{"compound": "polar Pca2_1 Hf0.5Zr0.5O2(111) slab between the (0001) faces of two ruthenium electrodes shorted together", "system": "6 cation planes thick, ordered alloy, hcp Ru strained to fit the film, abrupt single-domain model, polarization counted from cubic fluorite, with Hf in place of all the outermost cations at its top interface, at the bottom electrode", "method": "r2SCAN+rVV10", "remark": "this method missed its lab check; includes any change in the interface's bonding", "change in the electron barrier on polarization switching (pointing away from the electrode minus toward it) [eV]": -0.23, "effective screening length [Å]": -0.029}
{"compound": "Q³ α-cristobalite SiO2(101) surface (4.9 SiOH nm⁻²)", "system": "band of the bend of OH bonded to Si (mixed with the Si-O stretch of OH bonded to Si; motion of the slab's own bonds; 2 modes per cell) at the reacting site before the step O-H* + SiMe2(NMe2)2 → O-SiMe2(NMe2)* + HNMe2, lateral cell size 1.6 nm²", "method": "r2SCAN+rVV10", "share of the named motion in the band [%]": 62}
{"compound": "Si3H8 adsorbed on Si-terminated Mo3Si(110) precovered with 14.8 F per nm²", "system": "simulation cell of 1.35 nm² in the surface plane", "method": "rev-vdW-DF2", "remark": "this method missed its lab check on clean surfaces; the surface itself rearranges; the layer rearranges into a lower form than its reference; it may split as it lands; may include a further rebuilding of the surface", "adsorption energy (negative if bound) [eV]": -0.39}
{"compound": "SiH2Cl2 adsorbed on H-terminated Ge(111), with one H on each top Ge atom", "system": "non-dissociative adsorption, θ = 0.80 nm⁻²", "method": "HSE06-D3//r2SCAN+rVV10", "remark": "not checked against measurements", "adsorption energy (negative if bound) [eV]": -0.36}
{"compound": "Cl/Au(100) with 11.9 Cl atoms nm⁻² adsorbed on the originally clean surface", "system": "reaction 1/2 Cl2(g) → Cl(surface), lateral cell area of 1.34 nm²", "method": "rev-vdW-DF2//r2SCAN+rVV10", "remark": "r2SCAN+rVV10 missed its lab check; a rebuilt layer, which a real surface needn't reach", "mean reaction energy (from zero up to this coverage) [eV]": -0.85, "mean reaction energy (from 8.9 per nm² up to this coverage) [eV]": -0.50}
{"compound": "InSb (space group F-43m) doped with 4.5×10²⁰ cm⁻³ Se occupying 3.12% of the Sb sublattice", "system": "ordered neutral dopants, r2SCAN+rVV10 lattice parameters of the pristine host, spin-orbit coupling neglected", "method": "LAK on r2SCAN geometries", "remark": "the same calculation in HSE06 missed its lab check; the Fermi level is uncertain; the sampled k-points may miss some valleys", "Fermi level above the valence band edge [eV]": 1.191, "rise of the absorption edge [eV]": 0.921}
{"compound": "the reaction AlH2(CH3)* → AlH(CH3)* + H* on Al/Ru-terminated RuAl(110)", "method": "rev-vdW-DF2", "remark": "this method puts whole depositions too far uphill; a bond is so stretched that an adsorbate may be little more than its pieces", "reaction energy (each species adsorbed separately) [eV]": 0.02}
{"compound": "antimonselite (Sb2Se3)", "system": "As on the Se site (AsSe), substitutional on Wyckoff letter c (multiplicity 4), antimony coordination number 5, mean neighbour distance 3.00 Å", "method": "HSE06 hybrid DFT", "distance from the As atom to its nearest neighbour, Se (charge +5) [Å]": 2.38, "displacement of the As atom from the lattice site (charge +5) [Å]": 2.17, "distance from the As atom to its nearest neighbour, Sb (charge -1) [Å]": 2.62, "displacement of the As atom from the lattice site (charge -1) [Å]": 0.04}
{"compound": "SiO2/4H-SiC stack with (0001) and (000-1) interfaces (model 2)", "system": "C atom (bonded to 1 C at 1.68 Å and 4 Si at 1.79 to 1.92 Å; 2.0 Å from the defect's centre; 1.5 Å into the 4H-SiC from the interface at the Si face (0001) of 4H-SiC) at a C dangling bond (backed by three Si, a C adatom over a second-layer C) with added H (charge +2; 0.5 Å into the amorphous SiO2 from the interface at the Si face (0001) of 4H-SiC) in a stack", "method": "HSE06 ΔSCF", "remark": "atoms' shifts narrowly missed their lab check; one small model of the interface; the defect has rebonded away from its first site", "core-level C 1s binding-energy shift (relative to the mean line inside the 4H-SiC without the defect) [eV]": 2.08}
{"compound": "monoclinic Ga2O3", "system": "Se on the O site (SeO), charge +3, spin 1/2, on the O site with 3 Ga at a mean 1.91 Å, about C1 symmetry, nucleus: Ga with 4 O at 1.81 to 1.89 Å, 3.1 Å from the atom with the most spin", "method": "PBEsol on HSE06 geometries", "remark": "this charge is never the stable one", "net spin on the atom (in its Voronoi cell) [electrons]": 0.000}
{"compound": "otherwise adsorbate-free InN(10-10) surface", "system": "reaction H2(g) + CH3* → H* + CH4(g) (exchange with a surface group; the molecule's H atom bonds to the surface group's C atom, and the rest of the molecule stays on the surface) at a surface In atom, neighbouring N site occupied by H, cell area 1.61 nm²", "method": "HSE06-D3(BJ)//r2SCAN+rVV10", "remark": "not checked against measurements", "adsorption energy before reaction (negative if bound) [eV]": -0.19, "reaction energy (from the separated reactants to the separated products) [eV]": 0.12, "reaction energy (from the separated reactants to the adsorbed products, before desorption) [eV]": -0.25, "desorption energy of the gaseous product [eV]": 0.37}
{"compound": "amorphous ternary oxide containing indium and zinc in a mole ratio of 1 to 2", "system": "O atom (bonded to 1 In and 3 Zn; 2.34 Å from the defect) at an O vacancy holding one H (charge +1; as H on metal; the missing O was bonded to 5 Zn; nearest metals Zn at 1.9 Å, Zn at 2.0 Å, Zn at 2.1 Å, Zn at 2.4 Å and Zn at 2.5 Å)", "method": "r2SCAN meta-GGA", "remark": "not checked against measurements; a learned potential made the glass; without the cell's charged background, about 0.2 eV higher per unit of positive charge; with the core hole its sign may differ", "initial-state O 1s binding-energy shift (relative to its element's mean in the defect-free film) [eV]": -0.23, "initial-state O 1s binding-energy shift (relative to the same atom without the defect) [eV]": -0.03}